Calculated properties

* amorphous InGaZnO_x (In/Ga/Zn molar ratio 2/3/1), H atom (neighbours In at 1.96 Å (which has 5 O), In at 2.02 Å (4 O); nearest O at 2.55 and 2.64 Å) at interstitial H (charge -1; as H on metal; nearest metals In at 2.0 Å, In at 2.0 Å, Ga at 2.6 Å, Zn at 3.2 Å and In at 3.3 Å): r²SCAN (remark: such values missed their lab check, which had only other elements; a learned potential made the glass; usually not the lowest form at this charge) quadrupole coupling C_Q of ²H 0.046 MHz, field-gradient asymmetry η 0.13
* amorphous InGaZnO_x (In/Ga/Zn molar ratio 4/1/1), H atom (of a hydroxyl; nearest O at 0.978 and 2.15 Å; its O has In at 2.15 Å (which has 6 O), In at 2.16 Å (5 O)) at interstitial H (charge -1; as a hydroxyl; nearest metals In at 2.6 Å, In at 2.7 Å, In at 2.8 Å, Zn at 3.2 Å and In at 3.2 Å): LAK on r2SCAN geometries (remark: such values missed their lab check, which had only other elements; a learned potential made the glass; it may ionize in a larger cell; metals trap two of the electrons, and in HSE06 such forms are almost never as stable as charge +1) quadrupole coupling C_Q of ²H 0.259 MHz, field-gradient asymmetry η 0.05
* amorphous In-Ga oxide (In:Ga = 2:1), H atom (of a hydroxyl; nearest O at 1.026 and 1.51 Å; its O has Ga at 1.86 Å (which has 5 O), In at 2.16 Å (5 O)) at interstitial H (charge +1; as a hydroxyl; nearest metals In at 2.3 Å, Ga at 2.4 Å, Ga at 2.7 Å, In at 3.0 Å and In at 3.2 Å): LAK on r2SCAN geometries (remark: such values missed their lab check, which had only other elements; a learned potential made the glass) quadrupole coupling C_Q of ²H 0.139 MHz, field-gradient asymmetry η 0.13
* amorphous InGaZnO_x (In/Ga/Zn molar ratio 3/2/1), H atom (neighbours In at 1.98 Å (which has 4 O), In at 2.01 Å (5 O); nearest O at 2.68 and 2.70 Å) at an O vacancy holding one H (charge +1; as H on metal; the missing O was bonded to 2 In, 1 Ga and 1 Zn; nearest metals In at 2.0 Å, In at 2.1 Å, Ga at 2.7 Å, Zn at 2.9 Å and Zn at 3.0 Å): r²SCAN (remark: such values missed their lab check, which had only other elements; a learned potential made the glass) quadrupole coupling C_Q of ²H 0.039 MHz, field-gradient asymmetry η 0.32
* amorphous Ga-Zn oxide (Ga:Zn = 5:1), H atom (neighbours Zn at 1.62 Å (which has 3 O), Ga at 1.76 Å (4 O); nearest O at 2.25 and 2.48 Å) at interstitial H (charge -1; as H on metal; nearest metals Zn at 1.6 Å, Ga at 1.8 Å, Ga at 2.7 Å, Ga at 2.8 Å and Ga at 2.8 Å): r²SCAN (remark: such values missed their lab check, which had only other elements; a learned potential made the glass; usually not the lowest form at this charge) quadrupole coupling C_Q of ²H 0.075 MHz, field-gradient asymmetry η 0.21
* amorphous Ga-Zn oxide (Ga:Zn = 1:2), H atom (neighbours Zn at 1.63 Å (which has 3 O), Zn at 1.69 Å (3 O); nearest O at 2.29 and 2.58 Å) at an O vacancy with one H 3.9 Å away (charge -1; as H on metal; the missing O was bonded to 4 Zn; the metals nearest to the vacant site are Zn at 1.6 Å, Zn at 1.8 Å, Zn at 1.9 Å, Zn at 2.1 Å and Zn at 2.9 Å): r²SCAN (remark: such values missed their lab check, which had only other elements; a learned potential made the glass; it may ionize in a larger cell; metals trap two of the electrons, and in HSE06 such forms are almost never as stable as charge +1) quadrupole coupling C_Q of ²H -0.050 MHz, field-gradient asymmetry η 0.79
* amorphous gallium-zinc oxide (1:5 Ga:Zn), H atom (of a hydroxyl; nearest O at 0.995 and 1.71 Å; its O has Ga at 1.89 Å (which has 4 O), Zn at 2.10 Å (3 O), Zn at 2.44 Å (5 O)) at an O vacancy holding two H (charge +2; as one H on metal and a hydroxyl; the missing O was bonded to 4 Zn; nearest metals Zn at 1.9 Å, Zn at 2.0 Å, Zn at 2.4 Å, Zn at 2.7 Å and Zn at 3.5 Å): HSE06 on r2SCAN geometries (remark: such values missed their lab check, which had only other elements; a learned potential made the glass) quadrupole coupling C_Q of ²H 0.202 MHz, field-gradient asymmetry η 0.04
* amorphous gallium-zinc oxide (2:1 Ga:Zn), H atom (of a hydroxyl; nearest O at 0.973 and 1.98 Å; its O has Zn at 1.93 Å (which has 4 O), Ga at 1.94 Å (6 O)) at interstitial H (charge -1; as a hydroxyl; nearest metals Zn at 2.3 Å, Ga at 2.4 Å, Zn at 2.9 Å, Ga at 2.9 Å and Ga at 3.1 Å): r²SCAN (remark: such values missed their lab check, which had only other elements; a learned potential made the glass; metals trap two of the electrons; includes a lasting rearrangement of the glass) quadrupole coupling C_Q of ²H 0.270 MHz, field-gradient asymmetry η 0.08
* amorphous In-Ga-Zn oxide (In:Ga:Zn = 2:1:1), H atom (neighbours In at 1.77 Å (which has 5 O); nearest O at 2.78 and 2.90 Å) at interstitial H (charge -1; as H on metal; nearest metals In at 1.8 Å, In at 2.7 Å, Zn at 2.8 Å, Zn at 2.9 Å and Zn at 3.5 Å): HSE06 on r2SCAN geometries (remark: such values missed their lab check, which had only other elements; a learned potential made the glass; usually not the lowest form at this charge) quadrupole coupling C_Q of ²H 0.057 MHz, field-gradient asymmetry η 0.01
* amorphous indium-gallium oxide (3:1 In:Ga), H atom (neighbours Ga at 1.86 Å (which has 4 O), In at 1.96 Å (5 O), In at 2.20 Å (5 O); nearest O at 2.46 and 2.52 Å) at an O vacancy holding two H (charge +2; as one H on metal and a hydroxyl; the missing O was bonded to 3 In and 1 Ga; nearest metals Ga at 2.0 Å, In at 2.1 Å, In at 2.2 Å, In at 2.4 Å and In at 3.6 Å): LAK on r2SCAN geometries (remark: such values missed their lab check, which had only other elements; a learned potential made the glass) quadrupole coupling C_Q of ²H -0.026 MHz, field-gradient asymmetry η 0.78
* amorphous indium-zinc oxide (1:1 In:Zn), H atom (of a hydroxyl; nearest O at 1.004 and 1.69 Å; its O has Zn at 1.98 Å (which has 4 O), In at 2.15 Å (5 O), Zn at 2.20 Å (4 O)) at interstitial H (charge +1; as a hydroxyl; nearest metals Zn at 2.5 Å, Zn at 2.5 Å, In at 2.6 Å, Zn at 2.9 Å and Zn at 2.9 Å): HSE06 on r2SCAN geometries (remark: such values missed their lab check, which had only other elements; a learned potential made the glass) quadrupole coupling C_Q of ²H 0.186 MHz, field-gradient asymmetry η 0.01
* melt-quenched amorphous InGaZnO4 (quench rate 270 K/ps), H atom (neighbours Ga at 1.76 Å (which has 5 O), In at 2.02 Å (5 O); nearest O at 2.46 and 2.56 Å) at an O vacancy with one H 3.6 Å away (charge -1; as H on metal; the missing O was bonded to 2 In and 1 Ga; the metals nearest to the vacant site are Zn at 1.5 Å, In at 1.9 Å, Zn at 2.1 Å, Zn at 2.6 Å and Ga at 3.0 Å): LAK on r2SCAN geometries (remark: such values missed their lab check, which had only other elements; a learned potential made the glass; metals trap two of the electrons, and in HSE06 such forms are almost never as stable as charge +1; includes a lasting rearrangement of the glass) quadrupole coupling C_Q of ²H 0.062 MHz, field-gradient asymmetry η 0.03
* amorphous indium-zinc oxide (2:1 In:Zn), H atom (neighbours In at 1.88 Å (which has 4 O), In at 1.95 Å (5 O); nearest O at 2.62 and 2.66 Å) at an O vacancy holding one H (charge +1; as H on metal; the missing O was bonded to 3 In; nearest metals In at 2.1 Å, In at 2.2 Å, In at 2.5 Å, Zn at 3.1 Å and Zn at 3.1 Å): HSE06 on r2SCAN geometries (remark: such values missed their lab check, which had only other elements; a learned potential made the glass) quadrupole coupling C_Q of ²H 0.040 MHz, field-gradient asymmetry η 0.77